HSE06 gives a (101)-oriented Fe3B2 surface in P4/mbm, no. 127 (d_slab = 3.8 Å) a theoretical band gap of 0.00 eV.
HSE06 gives Mn2IrRh2PtAl2 in P-4m2, no. 115 a theoretical band gap of 0.00 eV.
r2SCAN+SOC predicts that a (101)-oriented B11 TiAg surface (d_slab = 5.4 Å) has a theoretical band gap of 0.00 eV.
TASK predicts that Na2SnI3Cl in Amm2, no. 38 has a theoretical band gap of 3.27 eV.
sX-LDA predicts that the (11-20) surface of La4AuAg2Ga in R-3m (7.9 Å film) has a theoretical band gap of 0.00 eV.
HSE06+D3 predicts that HfP2O6Cl2 in P-3m1, no. 164 has a theoretical band gap of 6.12 eV.
HSE06 predicts that a (100)-oriented arsenopyrite-type RhP2 surface (d_slab = 5.3 Å) has a theoretical band gap of 0.00 eV. Experimentally, bulk RhP2 (P21/c) has an optical gap of 1.0 eV (300 K, direct, approximate).
r2SCAN+rVV10 predicts that a two-dimensional structure of CaTlI3 in P21/m, no. 11 (3-layer) has a theoretical band gap of 3.53 eV.